First-principles data

An O atom (bonded to 2 In, 1 Ga and 1 Zn at 1.85 to 2.37 Å) in a-InGaZnO4 (low density, 5.24 g/cc) (defect-free, quenched sample 7) was studied in HSE06 on r2SCAN geometries (remark: such values missed their lab check; a learned potential made the glass), where its ¹⁷O QCC (C_Q) equals 3.06 MHz.